First-principles data

## otherwise unpassivated Si(001)-(2×1), reaction SnH2* → SnH* + H* (decomposition of an adsorbed fragment; the group's H moves to a surface Si atom that is two bonds from its site) bridging the two atoms of one dimer (Si and Si), 2.36 nm² cell
r2SCAN+rVV10 results
remark: the path was followed in a higher electronic state
change in the calculated reaction energy on including ZPE: 0.01 eV

## amorphous InGaZnO4 with 6.9 OH per nm², reaction O-H* + O-Zr(NEtMe)3* → (O)2Zr(NEtMe)2* + HNEtMe (later ligand exchange; following O-H* + Zr(NEtMe)4 → O-Zr(NEtMe)3* + HNEtMe; the grafted Zr is bonded to one O and one OH of the surface), 1.16 nm² cell
r2SCAN+rVV10 results
remark: may be largely strain; one patch of a glass that a learned potential made; other bonds change too
zero-point vibrational contribution to the energy of reaction to the separated products: 0.02 eV

## clean Si(001)-2×1, strained by +3.0% in its plane, with its top layer of As, reaction 2 As (top layer) → As2(g) + a dimer vacancy (desorption of a group V dimer) at the two atoms of one dimer (bare As and bare As), 2.51 nm² cell
r2SCAN+rVV10 results
remark: for the first to leave a perfect terrace
zero-point vibrational contribution to the energy of reaction to the separated products: -0.07 eV

## Si0.5Ge0.5(100) (2×1) reconstruction with one F on each atom of the dimers, etch step (*Ge)2(*SiF)GeF + F(g) → (*Ge)2GeF2 + *SiF• (F• breaking the Ge-Si dimer bond, from the Ge side), 1.22 nm² cell
r2SCAN+rVV10 results
remark: one random arrangement of the alloy
change in zero-point energy from the separated reactants to the product: 0.04 eV

## hydrogenated amorphous silicon carbonitride (a-SiCN:H, 21 at.% H, Si46N32C26H28 cell), reaction Si-C + NH3 → Si-NH2 + H-C of one molecule with one Si-C bond, at one 1.9 Å bond picked as typical, with the attacked Si bonded to 2 N and 2 C, and the leaving C to 2 H and 2 Si at angles of 107°, 110° and 112° to the bond
r2SCAN+rVV10 results
remark: the glass is a bond-switching model; this glass's gap and easiest reactions may be those of defects
ZPVE contribution to the reaction energy ΔEr (w.r.t. the gas-phase reactant and guest-free glass): 0.16 eV

## α-cristobalite SiO2(101) with 4.9 single silanols per nm², etch step (*O)3Zr(OH) + HCl(g) → (*O)3ZrCl + H2O(g) (HCl replacing OH; Zr in place of the reacting Si atom), 1.63 nm² cell
r2SCAN+rVV10 results
ΔZPE of reaction (isolated reactants to isolated products): 0.07 eV

## bilayer-stepped 4H-SiC(0001), otherwise H-saturated, reaction Si2H6(g) → SiH3* + SiH3* (dissociative adsorption) at two neighbouring atoms of a step's edge (bare C and bare C), 2.62 nm² cell
r2SCAN+rVV10 results
zero-point correction to ΔE_rxn, from the separated reactants to the product: 0.18 eV

## fluorinated α-Al2O3(0001), with 15.3 F per nm², ligand transfer F* + SiCl2(CH3)2 → Cl* + SiFCl(CH3)2, which hands Cl to a top Al atom (originally bonded to 3 O and 3 F), 1.37 nm² cell
r2SCAN+rVV10 results
remark: a surface atom is also pulled from its site; the product has a lower form
ΔZPE of reaction (separated reactants → separated products): 0.00 eV

## H-containing amorphous SiBCN (8 at.% H, simulated as Si28B24N54C8H10), reaction Si-N + H2 → Si-H + H-N of one molecule with one Si-N bond, at one 1.82 Å bond picked for a low transition state, with the attacked Si bonded to 4 N, and the leaving N to 1 B and 2 Si at angles of 78° and 136° to the bond
r2SCAN+rVV10 results
remark: the glass is a bond-switching model; other bonds change too; this glass's gap and easiest reactions may be those of defects; the molecule splits at another bond first
ZPVE contribution to the reaction energy ΔEr (w.r.t. the gas-phase reactant and guest-free glass): 0.33 eV

## amorphous HfAl2O5 network, reaction Al-O + NH3 → Al-NH2 + H-O of one molecule with one Al-O bond, at one 1.79 Å bond picked as typical, with the attacked Al bonded to 4 O, and the leaving O to 1 Al and 2 Hf at angles of 120° and 128° to the bond
r2SCAN+rVV10 results
remark: a learned potential made the glass; other bonds change too; the attacked bond doesn't fully break
ZPVE contribution to the reaction energy ΔEr (w.r.t. the gas-phase reactant and guest-free glass): 0.14 eV

## unmodified (001) face of monoclinic-phase HfO2, etch step ClF3(g) → ClF (near the surface, with no covalent bond to it) + F (on 1 Hf and 1 O) + F (on 2 Hf) (ClF3 breaking its Cl-F bond), 1.06 nm² cell
r2SCAN+rVV10 results
remark: the surface is metastable, as it has a lower form
change in zero-point energy from the separated reactants to the product: -0.01 eV

## (0001) surface of rhenium carrying 8.6 O per nm² on the terrace, etch step *ReO + *O → ReO2(g) (the Re is an adatom, and takes O from the terrace), 1.05 nm² cell
r2SCAN+rVV10 results
remark: the open-shell product is less sure
ΔZPE for the step to the separated products: -0.04 eV